Q: What does Stillinger-Weber (force field) give for 6H-ZnSe (+3% strain along [1-100], no Poisson relaxation)?
A: The strain energy E_s is 6.700 meV/atom and the uniaxial stress σ (positive in tension) is 3.224 GPa.

Task: estimate the PET-MAD-S 1.6 (machine-learned potential) result for anti-NiAs-type NbN (uniaxially strained by +1.6% along [0001]).
Answer: strain energy E_s 4.845 meV/atom and uniaxial stress σ (positive in tension) 9.282 GPa

Q: What does EAM (force field) give for W₅Mo₂ in No. 139 (ε_biax = +2.4% in the (001) plane)?
A: The strain energy E_s is 30.02 meV/atom and the average in-plane stress (tensile positive) is 12.26 GPa.

Task: estimate the PET-OMat-S (machine-learned potential) result for InGa2PAs2 in P3m1 (+2% uniaxial strain along [11-20]).
Answer: strain energy E_s 2.433 meV/atom and uniaxial stress σ (positive in tension) 1.593 GPa

Task: estimate the PBE+D3(BJ) result for In3GaTeSe3 in P3m1 (-1% uniaxial strain along [0001]).
Answer: strain energy E_s 0.372 meV/atom and uniaxial stress σ (positive in tension) -0.372 GPa

Task: estimate the GFN1-xTB (tight binding) result for SnGeSi10 in Cm (+1.2% biaxial strain in the (001) plane).
Answer: strain energy E_s 3.235 meV/atom and average in-plane stress (tensile positive) 1.866 GPa

Q: What does PET-OMat-S (machine-learned potential) give for Ge3Si3N8 in C2 (+1% biaxial strain in the (010) plane)?
A: The strain energy E_s is 2.219 meV/atom and the average in-plane stress (tensile positive) is 3.265 GPa.

Q: What does rigid-ion Morse (force field) give for GeSi2O6 in C222 (+3% biaxial strain in the (010) plane)?
A: The strain energy E_s is 14.92 meV/atom and the average in-plane stress (tensile positive) is 5.325 GPa.

Task: estimate the PET-OMAD-S (machine-learned potential) result for monoclinic HfO2 in P21/c (+2% uniaxial strain along [010], other dimensions held).
Answer: strain energy E_s 5.667 meV/atom and uniaxial stress σ (positive in tension) 7.870 GPa

Task: estimate the r2SCAN meta-GGA result for ordered Sn₀.₀₆₂₅Ge₀.₁₈₇₅Si₀.₇₅ in No. 160 (ε_biax = +1.5% in the (0001) plane).
Answer: strain energy E_s 5.969 meV/atom and average in-plane stress (tensile positive) 2.964 GPa

Task: estimate the DFT-LDA result for CdI2-type SnSe₂ (uniaxially strained by +0.5% along [1-100]).
Answer: strain energy E_s 0.189 meV/atom and uniaxial stress σ (positive in tension) 0.488 GPa

Task: estimate the DFT (PBEsol) result for W₃GeSi₅ in No. 8 (+3% strain along [010], no Poisson relaxation).
Answer: strain energy E_s 16.94 meV/atom and uniaxial stress σ (positive in tension) 12.81 GPa

Task: estimate the Stillinger-Weber (force field) result for ordered Cd₀.₅Zn₀.₅S in No. 156 (ε_biax = +2.4% in the (10-10) plane).
Answer: strain energy E_s 10.65 meV/atom and average in-plane stress (tensile positive) 3.039 GPa

Q: What does CHGNet 0.3.0+D3(BJ) (machine-learned potential) give for ordered Ba₀.₅Sr₀.₅HfO₃ in No. 123 (uniaxially strained by +1.6% along [100])?
A: The strain energy E_s is 3.031 meV/atom and the uniaxial stress σ (positive in tension) is 4.253 GPa.

Task: estimate the SevenNet-0 (machine-learned potential) result for Hf2Zr3O10 in C2/m (+1.5% shear strain between [001] and [010]).
Answer: strain energy E_s 0.521 meV/atom and shear component of the stress tensor 0.996 GPa

Task: estimate the r2SCAN meta-GGA result for lonsdaleite (C) (+1.6% (0001) biaxial strain, out-of-plane dimension fixed).
Answer: strain energy E_s 11.32 meV/atom and average in-plane stress (tensile positive) 19.92 GPa

Task: estimate the PET-OMat-S (machine-learned potential) result for bcc Fe in Im-3m (-1% biaxial strain in the (001) plane).
Answer: strain energy E_s 1.503 meV/atom and average in-plane stress (tensile positive) -2.166 GPa

Q: What does MACE-MPA-0 (machine-learned potential) give for CrFeGa2 in P4/mmm (+2.4% uniaxial strain along [110])?
A: The strain energy E_s is 3.339 meV/atom and the uniaxial stress σ (positive in tension) is 3.249 GPa.

Task: estimate the SevenNet-0 (machine-learned potential) result for ScMnNi₂P₂ in No. 31 (ε_biax = +2% in the (001) plane).
Answer: strain energy E_s 5.246 meV/atom and average in-plane stress (tensile positive) 3.199 GPa

Task: estimate the PET-OMat-S (machine-learned potential) result for SnGeSb₂Te₅ in No. 8 (ε_biax = +2% in the (010) plane).
Answer: strain energy E_s 4.464 meV/atom and average in-plane stress (tensile positive) 0.970 GPa

Task: estimate the GFN1-xTB (tight binding) result for MoSSe in No. 156 (ε_biax = +1% in the (0001) plane) (remark: doubtful: it relaxed to a cell whose proportions differ from the given one's by over 8%).
Answer: strain energy E_s 1.992 meV/atom and average in-plane stress (tensile positive) 1.626 GPa

Task: estimate the DFT (PBEsol) result for Co₅Ni in No. 10 (+1.5% (001) biaxial strain, out-of-plane dimension fixed) (remark: doubtful).
Answer: strain energy E_s 7.920 meV/atom

Task: estimate the RPBE result for LiGaAsCl in No. 24 (ε_biax = +2% in the (010) plane).
Answer: strain energy E_s 1.993 meV/atom and average in-plane stress (tensile positive) 0.597 GPa

Q: What does CHGNet 0.3.0 (machine-learned potential) give for NiWO₄ in No. 13 (uniaxially strained by -1.2% along [100])?
A: The strain energy E_s is 0.492 meV/atom and the uniaxial stress σ (positive in tension) is -1.190 GPa.